DFT results

[r²SCAN+rVV10] one Sc atom on free-standing monolayer 1T-HfS2 with one S vacancy in the upper face (remark: this method missed its lab check; may not be converged): ETS − E_free atom for penetration through the sheet = -1.66 eV, relative energy of the pass-through transition state (zero: Sc atom in its bulk) = 2.54 eV, transition-state energy for passing through the sheet, relative to an adatom on the pristine sheet = 2.60 eV
[PBEsol on rescaled r²SCAN geometries] Pt2Al3 (space group P-3m1), freestanding 0.21-nm-thick (01-12)-oriented thin film, 3 atomic layers (remark: not checked against measurements): formation energy per atom relative to the parent bulk crystal at 0 K = 1.472 eV per atom, excess energy normalized by the nominal surface area at 0 K = 1.57 J m-2
[r2SCAN] non-crystalline In-Ga oxide of metal composition In:Ga = 2:1, O atom (bonded to 3 In; 2.89 Å from the defect) at interstitial H (charge -1; as H on metal; nearest metals In at 1.7 Å, In at 2.7 Å, In at 2.9 Å, In at 3.3 Å and In at 3.4 Å) (remark: such values missed their lab check; a learned potential made the glass; usually not the lowest form at this charge; includes a lasting rearrangement of the glass): C_Q (e²qQ/h) of ¹⁷O = 4.57 MHz, electric field gradient asymmetry parameter = 0.23
[PBEsol on r²SCAN+rVV10 geometries] orthorhombic (Pca2_1) ZrO2(001) ferroelectric capacitor with W(110) electrodes at zero bias, 8 cation planes thick, bcc W strained to fit the film, abrupt single-domain model, polarization counted from cubic fluorite, with 1/2 H added for each outermost cation at its top interface, polarized away from the top interface (remark: not checked against measurements; includes any change in the interface's reconstruction): ΔE relative to the stoichiometric interface, H2 reference at 0 K, uncorrected = -0.55 eV per H added
[r²SCAN+rVV10] polar orthorhombic (Pca21) HfO2 with Lu on 6.25% of the cation sites and compensating vacancies on 1.56% of the O sites, (001) film at -2% biaxial strain, one quasi-random Hf30Lu2O63 cell, single domain, axis 1 the long one and 3 along the polarization as counted from fluorite (remark: not checked against measurements): stiffness coefficient C44 = 96 GPa, stiffness coefficient C55 = 99 GPa, stiffness coefficient C66 = 143 GPa
[DD-PBE0 on r²SCAN geometries] an extra Ag atom in amorphous AlN, charge 0, mean over cells' lowest sites (remark: not checked against measurements; a learned potential made the glass; the glass settled further in some cells; charge or spin leaves the guest in some cells): formation energy with μ_Ag set to the energy of an isolated Ag atom = 0.10 eV
[HSE06] alpha-quartz germanium dioxide, Al–Al defect pair (Al(Ge)–Al(Ge)), charge -1, spin 1/2, about C1 symmetry, nucleus: Ge with 4 O at 1.70 to 1.75 Å, 4.35 Å from the atom with the most spin (remark: the isotropic part lacks core polarization): principal HFCC A(⁷³Ge), smallest in magnitude = 0.50 MHz, ⁷³Ge principal hyperfine coupling constant of intermediate magnitude = 0.60 MHz, largest-magnitude principal value of the ⁷³Ge hyperfine tensor = 0.62 MHz
[r2SCAN] AlN (space group F-43m), cleavage on the (100) plane, cut between atomic planes 1.09 Å apart, with N outermost on one side and Al on the other (remark: on a k-mesh that may miss the band edges): theoretical band gap at a rigid opening of 0.15 Å = 3.45 eV, theoretical band gap at a rigid opening of 0.3 Å = 2.34 eV, theoretical band gap at a rigid opening of 0.45 Å = 1.24 eV, theoretical band gap at a rigid opening of 0.6 Å = 0.26 eV, theoretical band gap at a rigid opening of 0.66 Å = 0.00 eV, theoretical band gap at a rigid opening of 0.8 Å = 0.00 eV
[r2SCAN] planar-constrained layered hexagonal phase of Al0.75Sc0.25N with 8.33% of the cations replaced by Be and 8.33% of the anions by O, stress-free, one quasi-random Al32Sc12Be4N44O4 cell (remark: the same calculation in HSE06 missed its lab check): theoretical band gap (counting any defect levels) = 2.36 eV
[RPBE//r²SCAN+rVV10] hydroxylated α-Al2O3(0001), with 15.3 bridging OH per nm², reaction O-H* + InEt3 → O-InEt2* + C2H6 (first ligand exchange), 1.37 nm² cell (remark: r2SCAN+rVV10 missed its lab check on barriers): activation energy Ea measured from the adsorbed state = 1.18 eV, energy of the transition state with respect to the infinitely separated reactants = 1.50 eV, ΔE‡_rev (adsorbed products → TS) = 1.88 eV, overall barrier Eb (biggest climb from any state to a downstream state, up to and including desorption) = 1.50 eV
[HSE06-D3(BJ)//r²SCAN+rVV10] bulk solid PdCl2 (space group Pnnm), etch reaction PdCl2(s) + H(Me2amd)(g) → PdCl(Me2amd)(g) + HCl(g) (Me2amd = N,N'-dimethylacetamidinate) (remark: only r2SCAN+rVV10 has a lab check's verdict): overall reaction energy per atom removed = 2.41 eV
[harmonic transition-state theory on optB88-vdW//rev-vdW-DF2] reaction HI* → H* + I* on Ru(0001) precovered with 3.1 Me-amd per nm², 1.59 nm² cell, Me-amd: N,N'-dimethylacetamidinate (remark: the same calculation in rev-vdW-DF2 missed its lab check on clean surfaces' barriers; any barrier to entering the layer is left out; the saddle is mainly another motion than the bond's breaking): log₁₀ of the reaction probability per gas-surface collision at 300 °C, without blocking by the layer = -2.9